Crystal  Space group  System  Method  Remark  Result
PdCa$_2$N$_2$  #139  -  r²SCAN  -  calculated density 4.507 g/cm³; mean nearest-neighbour distance 2.131 angstrom; lattice parameter a 3.534 angstrom; unit-cell parameter c 12.66 angstrom; mean distance d$_{avg}$ of the 2 nearest atoms from the Pd site 1.929 angstrom
BiCu$_2$LaO$_2$Se$_2$  #99  -  LDA  -  calculated band-gap energy 0.31 eV
Zr2CoSi2  Immm  on the lattice of Zr2PdSi2  MACE-MPA-0 (machine-learned potential)  without LO-TO splitting  ω$_{max}$(Γ) 280 cm-1
AlIn$_5$As$_2$Sb$_4$  #156  +2% biaxial strain parallel to (0001), zero out-of-plane strain  LDA  -  calculated band-gap energy 0.00 eV